First-principles data

1. 4-atom Zn cluster on clean Si(100), p(2×2) asymmetric-dimer reconstruction, lowest-energy structure found, unreacted with the surface: r2SCAN+rVV10 (remark: this method missed its lab check) island binding energy per atom with respect to well-separated adatoms (> 0 if bound) 0.17 eV, excess energy per atom relative to the bulk metal 0.01 eV, energy released per atom on forming the adsorbed cluster from free gas-phase atoms (positive if exothermic) 1.68 eV, splitting energy into 2-atom + 2-atom adsorbed clusters -0.10 eV
2. In_2/(2×1)-O/Mo(110) (θ_O = 0.5 ML, O at 3-fold hollow sites), lowest-energy structure found, unreacted with the surface: PBEsol (remark: the same calculation in r2SCAN+rVV10 missed its lab check) island binding energy per atom with respect to well-separated adatoms (> 0 if bound) 0.09 eV, detachment energy of one atom to an isolated adatom 0.17 eV, energy released per atom on forming the adsorbed cluster from free gas-phase atoms (positive if exothermic) 2.81 eV
3. 2-atom Bi cluster on clean Ge(100), p(2×2) asymmetric-dimer reconstruction, lowest-energy structure found, unreacted with the surface: rev-vdW-DF2 (remark: the same calculation in r2SCAN+rVV10 missed its lab check; may include a change of the surface itself) island binding energy per atom with respect to well-separated adatoms (> 0 if bound) 0.55 eV, detachment energy of one atom to an isolated adatom 1.11 eV